DFT results

| formula | symmetry | theory | result |
|---|---|---|---|
| SrCaNF | R3m | r²SCAN | magnetic moment 0.0 μB/atom |
| Mg<sub>4</sub>Pt<sub>4</sub>Ag<sub>2</sub>Ge<sub>5</sub> | I-4, #82 | GGA-PBEsol | formation energy -0.4 eV/atom |